Simulation summary

r2SCAN run on C8 Ta1 Ti7 (Fm-3m) finished: enthalpy of formation = -1.0 eV per atom
r2SCAN run on Ga1 Si2 V1 (C2) finished: enthalpy of formation = -0.3 eV per atom
r2SCAN run on Ba2 H3 La1 O6 Ti3 (P63/mmc), without spin polarization finished: enthalpy of formation = -2.5 eV per atom
r2SCAN run on La1 O6 Sn1 Ta1 (P21/c) finished: enthalpy of formation = -3.0 eV per atom
r2SCAN run on O5 Rh1 Ti1 Y1 (Cmc21) finished: enthalpy of formation = -2.6 eV per atom
r²SCAN+rVV10 run on HgWI6 (P-3) finished: enthalpy of formation = -0.1 eV per atom
r2SCAN run on Ba1 Sb1 Te4 Zn1 (C2/m) finished: enthalpy of formation = -0.8 eV per atom
r2SCAN run on Al2 Mo1 O5 (Pnnm) finished: enthalpy of formation = -2.8 eV per atom
r2SCAN run on Ti4Nb3Sn (Im-3m) finished: enthalpy of formation = -0.1 eV per atom
r²SCAN+rVV10 run on BiCu3SnS4 (P1) finished: enthalpy of formation = -0.4 eV per atom
r2SCAN run on C1 Fe1 Sr1 (P21/c) finished: enthalpy of formation = 0.1 eV per atom
r²SCAN+rVV10 run on Ga1 Mn3 Ru1 Sb5 (P3m1) finished: enthalpy of formation = -0.2 eV per atom
r2SCAN run on Mo3 Sn2 Ti1 (P3m1) finished: enthalpy of formation = -0.1 eV per atom
r²SCAN+rVV10 run on In2Ge2Te5 (P1) finished: enthalpy of formation = -0.2 eV per atom
r2SCAN run on Ni3 Sc3 Y2 (P21/c) finished: enthalpy of formation = -0.3 eV per atom
r²SCAN+rVV10 run on ordered SrSn0.5Ge0.5 (Amm2) finished: enthalpy of formation = -0.8 eV per atom